Computed values

Ta3Cr2 (space group R-3m) | PBEsol | volume: 15 A^3/atom
V3C2N (space group Immm), under biaxial strain of +1.5% in the (001) plane | GFN1-xTB (tight binding) | volume: 9 A^3/atom
Rb2I2BrCl3 (space group R3m) | SG4 | E_f: -1.1 eV atom⁻¹
AuBO2 (space group Cc) | evGW0@r2SCAN | calculated VBM–CBM gap: 3.0 eV
Na3Ca3P2Sb (space group P-62m) | PBEsol | Debye temperature from elastic constants: 364.4 K
MgCd4SSe4 (space group Imm2) | PBEsol | bulk modulus B0: 53 GPa
rubidium azide (space group I4/mcm), lattice fixed to that of KN3 | DD-RSH-CAM | calculated VBM–CBM gap: 7.7 eV
Bi3InSe3Te3 (space group R3m) | sX-LDA | calculated VBM–CBM gap: 0.7 eV